Formula  Symmetry  Case  Functional  Remark  Result
zircon-type HfSiO4  -  Y replacing Hf adjacent to N replacing O, charge 0, spin 1, about Cs symmetry, nucleus: Hf with 7 O at 2.04 to 2.30 Å and 1 N at 2.23 Å, 2.23 Å from the atom with the most spin  HSE06 hybrid DFT  the isotropic part lacks core polarization  ¹⁷⁷Hf isotropic hyperfine parameter a_iso -15.9 MHz; axial part (A∥ − A_iso)/2 of the ¹⁷⁷Hf hyperfine tensor -0.71 MHz
cleavage of Si-C in Si(OH)2F-CH2SiH3 by 2 HF (aq), cluster model of SiC or SiCO  -  extra explicit H2O: 3, etchant: 1 mol/L, preassociated, mechanism: associative  r²SCAN-D4/SMD//B3LYP-D4  this method missed its lab check  ΔGRC relative to isolated reactants (T = 25 °C) 17.4 kJ mol⁻¹; activation free energy from the separated reactants to the first transition state (Si–F bond formation) at 25 °C 46.3 kJ mol⁻¹; relative Gibbs energy of intermediate 1 (adduct, 25 °C, separated reactants = 0) 23.4 kJ mol⁻¹; Gibbs free energy of TS2 (Si–F bond formation and 3 H transfers) relative to the separated reactants at 25 °C 94.2 kJ mol⁻¹; ΔG(IM2) relative to isolated reactants (adduct, T = 25 °C) 22.6 kJ mol⁻¹; third-transition-state Gibbs energy measured from the separated reactants, for breaking of the Si-C bond and transfer of H, 25 °C 123.0 kJ mol⁻¹
Zr replacing Al near the interface of an amorphous ZrO2 layer on amorphous Al2O3  -  z = 0.8 Å into a-Al2O3 (z = 0 at interface 1), bonding neighbors: 5 O  HSE06 hybrid DFT  one site in one model; the glass itself may hold the carrier; includes a wider rearrangement of the stack; not converged with the cell's size; this method missed its lab check  thermodynamic transition level ε(+1/0) relative to the valence band maximum of amorphous ZrO2 4.29 eV; E_CBM(a-ZrO2) − ε(+1/0) 0.77 eV; thermodynamic transition level ε(+1/0) relative to the valence band maximum of amorphous Al2O3 4.31 eV; E_CBM(a-Al2O3) − ε(+1/0) 1.13 eV; thermodynamic transition level ε(0/-1) relative to the valence band maximum of amorphous ZrO2 4.42 eV; E_CBM(a-ZrO2) − ε(0/-1) 0.64 eV
InP  F-43m  C on P's site at the P core of the 90° Shockley partial, Burgers vector 1/6⟨112⟩, line along ⟨110⟩, glide plane (111), core structure: glide set, with the double-period reconstruction, one defect per 16.7 Å of line  HSE06 on r²SCAN geometries  the same calculation in r2SCAN missed its lab check in Si; includes the potential of a charged line, which depends on the cell  defect–dislocation interaction energy at defect charge q = -1, with attraction counted as positive 0.63 eV
cubic diamond (C)  -  Si-vacancy complex, charge +1, spin 1/2, about C2h symmetry, nucleus: C with 4 C at 1.54 to 1.56 Å, 1.54 Å from the atom with the most spin, mean of 2 alike  r²SCAN on HSE06 geometries  -  net spin within the atom's Voronoi cell 0.000 electrons
alpha-GaN  -  missing N atom adjacent to P replacing N, M_tot = 0 μ_B at q = +3, M_tot = 1 μ_B at q = +2  HSE06 hybrid DFT  one charge is never the lowest (negative U); such barriers missed their lab check, and real ones can be far lower  electron capture barrier from Marcus theory (initial charge state +3) 0.98 eV; classical hole capture barrier at charge +2 from the configuration coordinate diagram 0.04 eV; non-radiative hole-capture barrier by Marcus theory, starting from charge state +2 0.04 eV
wurtzite AlN  -  Be replacing Al adjacent to B replacing Al, charge 0, C1 symmetry, local vibrational mode: the only one, in a phonon gap  r2SCAN meta-GGA  -  modal KE fraction (N neighbour, 1.71 Å from defect Be) 0.02
SiHBr on the Sc/Si-terminated ScSi(010) surface (c < a < b setting)  -  -  rev-vdW-DF2  this method missed its lab check; some starts fell apart, so it may be short-lived  E_f [SiH4(g)/HBr(g)/H2(g) reference] -1.64 eV